{"compound": "anatase TiO2", "space_group": "I41/amd", "system": "Cr on Ti's site, net spin 2 μB at charge 0 and 3 μB at charge -1", "method": "HISS", "remark": "this method missed its lab check", "transition level above valence band (0/-1) [eV]": 1.98, "transition level below conduction band (0/-1) [eV]": 2.49}
{"compound": "α-cristobalite SiO2(101) surface with 4.9 single silanol groups per nm²", "system": "band of the rock of CH3 bonded to C (mixed with the twist of CH2 bonded to C and Mo; the higher in wavenumber of 2 such; one mode per cell) at the reacting site after the step O-MoCl4* + BEt3 → O-MoEtCl3* + BEt2Cl (earlier: MoCl5 binds at O-H and loses Cl as HCl), slab model with a cell area of 1.6 nm²", "method": "r²SCAN+rVV10", "remark": "such values missed their lab check in r2SCAN+rVV10; the product may have lower forms", "harmonic wavenumber [cm-1]": 1221, "harmonic wavenumber with D in place of H [cm-1]": 966}
{"compound": "GaN(10-10) (one OH per top Ga, one H per top N) after HF adsorption of 2.0 nm⁻²", "system": "in-plane supercell area: 0.99 nm2", "method": "r²SCAN+rVV10", "remark": "a rebuilt layer, which a real surface needn't reach; from a provisional projection", "mean ICOHP of the intact back bonds to N before the modification (surface Ga bonded to 1 F of the added atoms) [eV]": -5.52, "mean ICOHP of the intact back bonds to N after the modification (surface Ga bonded to 1 F of the added atoms) [eV]": -4.80}
{"compound": "atomic N on N-precovered (4.4 nm⁻²) Al/Co-terminated CoAl(110)", "system": "periodic surface cell of 0.91 square nanometres", "method": "optB88-vdW//rev-vdW-DF2", "remark": "the same calculation in rev-vdW-DF2 missed its lab check on clean surfaces; the program warned about an electronic state; the layer rearranges into a higher form than its reference, and a lower one may exist", "formation energy (against NH3(g) and H2(g)) [eV]": 0.67, "change in adsorption energy from the clean surface (positive if weaker) [eV]": 0.66}
{"compound": "bare Ge(001)-2×1 surface", "system": "reaction SiH2Cl2(g) → SiHCl2* + H* (dissociative adsorption; SiHCl2 goes to the B atom and H to the Ge atom) at the two atoms of one dimer (bare Ge and bare B), 2.56 nm² simulation cell", "method": "r²SCAN+rVV10", "remark": "not checked against measurements; one fragment hasn't reached its own site; other bonds change too", "reaction energy (from the separated reactants to the product) [eV]": -1.45}
{"compound": "Si(001)-(2×1) slab with the remaining surface sites passivated by hydrogen", "system": "band of the wag of SiH2 bonded to two Si (mixed with the bend of SiH bonded to Cl and two Si; one mode per cell) at the reacting site before the step Cl* + H* → HCl(g) (with both atoms from the first of two neighbouring top atoms that aren't dimerised (SiH-Cl and SiH-H); each site atom also has an outer H), slab model with a cell area of 2.4 nm²", "method": "r²SCAN+rVV10", "remark": "not checked against measurements", "infrared intensity (per cell, field normal to the surface) [km/mol]": 0.0}
{"compound": "Si substituting for Hf paired with an O vacancy at the 180° domain wall on (100) in polar orthorhombic (Pca2₁) Hf0.5Zr0.5O2", "system": "tetragonal pattern reversed, polar layers in registry, cation order in alternating planes along c, q = 0, defect at (0, 0, 0) and (0.25, -0.25, 0.25) in fractional coordinates of the non-polar parent cell, CN = 3 O site, 51 Å² of wall per defect, O goes through the cation plane during motion", "method": "LDA on r²SCAN+rVV10 geometries", "remark": "not checked against measurements", "barrier for the same area of wall without the defect [eV]": 0.138}
{"compound": "O vacancy with added F near the amorphous La2O3/amorphous SiO2 interface", "system": "1.8 Å from interface 1 on the amorphous La2O3 side", "method": "r²SCAN", "remark": "one site in one model; a nearby site is lower; a lower state of another sort isn't counted; includes a wider rearrangement of the stack; not checked against measurements", "binding energy (positive if bound) relative to a free F atom (charge +1 before and after) [eV]": 7.55}
{"compound": "Re_Ru in a-Ru80P20", "system": "averaged over the different sites", "method": "r²SCAN", "remark": "a learned potential made the glass", "Bader charge of Re [e]": 0.41, "Bader volume of Re [Å³]": 14.6, "magnetic moment of Re [μB]": 0, "distance from Re to its nearest atom [Å]": 2.46}
{"compound": "adsorbate-free Ru(0001)", "system": "band of the C-O stretch of CO bonded to Ni (one mode per cell) at the reacting site after the step Ni(CO)4 → Ni(CO)3* + CO*, slab model with a cell area of 1.0 nm²", "method": "r²SCAN+rVV10", "remark": "the product may have lower forms", "mean length of the stretching bonds [Å]": 1.142, "Cartesian force constant between the bond's two atoms (along the bond) [eV/Å²]": 106.1}
{"compound": "the reaction SiH2I2* → SiH2I* + I* on Co/Si-terminated CoSi(100) precovered with 2.6 acac per nm²", "system": "1.56 nm² cell, acac: acetylacetonate", "method": "harmonic transition-state theory on RPBE//rev-vdW-DF2", "log10 of the reaction probability per collision from the gas (300 °C, if the layer doesn't block it)": -8.9}
{"compound": "C-type (bixbyite) In2O3(111) without adsorbates", "system": "reacted XeF2 (split into FXe (on O) and F (on In)), θ = 0.56 nm⁻²", "method": "r²SCAN on r²SCAN+rVV10 geometries", "remark": "other products may be lower", "shift of the vacuum level by the adsorbate (relative to the adsorbate-free surface) [eV]": 0.34}
{"compound": "Ta(NMe2)5 adsorbed on hydroxylated β-Ga2O3(010), with 5.8 terminal OH and 5.8 bridging OH per nm²", "system": "0.73 intact molecules per nm²", "method": "r²SCAN+rVV10", "net Bader charge on the adsorbate [e]": 0.07, "vacuum level shift on adsorption [eV]": -0.50}
{"compound": "the aqueous equilibrium [Co(H2O)6]²⁺ + C8H4O4²⁻ ⇌ [Co(C8H4O4)(H2O)5] + H2O", "system": "ligand, in any protonation state: phthalate", "method": "r²SCAN-D4/SMD//B3LYP-D4 with no outer waters", "remark": "the same calculation in ωB97M-V/SMD missed its lab check; the method's mean absolute error on like measurements is 10.1 log units", "log10 of the binding constant at 25 °C": 13.2}
{"compound": "H adsorbed on the Al/Ir-terminated (110) surface of IrAl with 7.8 preadsorbed Cl atoms per nm²", "system": "periodic surface cell of 1.02 square nanometres", "method": "r²SCAN+rVV10//rev-vdW-DF2", "remark": "the same calculation in rev-vdW-DF2 missed its lab check on clean surfaces", "formation energy (against H2(g)) [eV]": -0.48, "change in adsorption energy from the clean surface (positive if weaker) [eV]": 0.25}
{"compound": "monoclinic ZrO2", "space_group": "P21/c", "system": "Hf on Zr's site next to Si on Zr's site, charge -1, spin 1/2, about C1 symmetry, nucleus: Si with 3 O at 1.66 to 1.69 Å, part of the defect and with the most spin", "method": "DD-PBE0 on HSE06 geometries", "remark": "the isotropic part lacks core polarization", "isotropic ²⁹Si hyperfine coupling a [MHz]": -1624, "axial ²⁹Si hyperfine coupling b (A∥ = a + 2b) [MHz]": -59.9}
{"compound": "O diffusion along the coincidence interface of Mo(110) with TiN(001)", "system": "periodic interface cell with 12:10 surface cells, 26.2° between the lattices, TiN strain -1.9% × -4.1%", "method": "GGA-PBEsol", "remark": "the same calculation in r2SCAN missed its lab check; an idealized interface", "activation energy including any defect formation (along [-111]) [eV]": 1.38, "activation energy including any defect formation (along [1-12]) [eV]": 1.38}
{"compound": "gaseous Zr(NHMe)4", "system": "name: tetrakis(methylamido)zirconium", "method": "G0W0@ωB97X-D3(BJ)//ωB97X-D3(BJ)", "remark": "not checked against measurements", "binding energy of occupied level 13 (counted from the highest, with levels of like energy grouped) [eV]": 35.7}
{"compound": "amorphous InZnO_x (In/Zn = 2/1)", "system": "O atom (bonded to 3 In and 1 Zn; 3.22 Å from the defect) at an O vacancy (charge +2; the missing O was bonded to 3 In; nearest metals In at 2.4 Å, In at 2.5 Å, Zn at 2.8 Å, In at 3.2 Å and In at 3.4 Å)", "method": "HSE06 on r²SCAN geometries", "remark": "such values missed their lab check; a learned potential made the glass", "quadrupole coupling C_Q of ¹⁷O [MHz]": -1.17}
{"compound": "c-BN", "system": "iron substitutional on boron, charge 0, spin 5/2, about Td symmetry, nucleus: B with 4 N at 1.55 to 1.57 Å, 4.44 Å from the atom with the most spin, mean of 12 alike", "method": "r²SCAN on HSE06 geometries", "quadrupole coupling eQVzz/h of ¹¹B [MHz]": -0.10, "net spin on the atom (in its Voronoi cell) [electrons]": 0.000}
{"compound": "3C-SiC (F-43m) with Cd on 3.12% of the Si sites (1.5×10²¹ cm⁻³)", "system": "periodic array of neutral dopants, at the undoped r2SCAN lattice, no spin-orbit coupling", "method": "TASK on r²SCAN geometries", "remark": "not checked against measurements", "magnetic moment per dopant [μB]": 2, "magnetic moment on Cd [μB]": 0.20, "magnetic moment on Cd's neighbors [μB]": 0.71}
{"compound": "sphalerite-type CdTe", "system": "cadmium-on-tellurium antisite, q = 0", "method": "r²SCAN", "remark": "such values missed their lab check, which had only other elements", "initial-state Cd 3d binding-energy shift from the perfect crystal (one atom 1.0 Å from the defect's centre) [eV]": 0.10, "initial-state Cd 3d binding-energy shift from the perfect crystal (one atom 1.9 Å from the defect's centre) [eV]": 0.29, "initial-state Cd 3d binding-energy shift from the perfect crystal (one atom 3.0 Å from the defect's centre) [eV]": 0.07, "initial-state Te 3d binding-energy shift from the perfect crystal (one atom 3.2 Å from the defect's centre) [eV]": -0.15, "initial-state Te 3d binding-energy shift from the perfect crystal (mean over 2 atoms 3.4 Å from the defect's centre) [eV]": -0.06, "initial-state Cd 3d binding-energy shift from the perfect crystal (mean over 2 atoms 4.1 Å from the defect's centre) [eV]": 0.17}
{"compound": "Cl_O defect in a-In-Ga-Zn-O with a cation ratio of In:Ga:Zn = 4:2:3", "system": "nearest neighbors of the original O atom: Ga (1.82 Å), Zn (1.97 Å), Zn (2.02 Å), In (2.26 Å)", "method": "HSE06", "remark": "a learned potential made the glass; not checked against measurements; one site in one model; includes a lasting rearrangement of the glass", "reaction energy of filling the O vacancy (negative if favourable) (from ½Cl2, charge +2 when empty and +1 when filled, Fermi level at the conduction band minimum) [eV]": -1.37}
{"compound": "amorphous GaZnO_x (Ga/Zn = 1/1)", "system": "O atom (of a hydroxyl; neighbours Ga at 1.86 Å (which has 4 O), Zn at 1.95 Å (4 O); H at 0.973 Å; 0.97 Å from the defect) at interstitial H (charge +1; as a hydroxyl; nearest metals Ga at 2.4 Å, Zn at 2.6 Å, Zn at 2.9 Å, Ga at 3.2 Å and Zn at 3.2 Å)", "method": "HSE06 ΔSCF on r²SCAN geometries", "remark": "a learned potential made the glass; includes a lasting rearrangement of the glass; without the cell's charged background, about 0.2 eV higher per unit of positive charge", "core-level O 1s binding-energy shift (relative to its element's mean in the defect-free film) [eV]": 1.83}